A freestanding sheet of WSeTe was studied in DFT (PBEsol) (remark: doubtful), where its electron affinity equals 3.87 eV.
A freestanding sheet of ZrS2 (εxx = +1.5%, other strain components zero, x ∥ shortest lattice vector) was studied in WC, where its electron affinity equals 5.28 eV.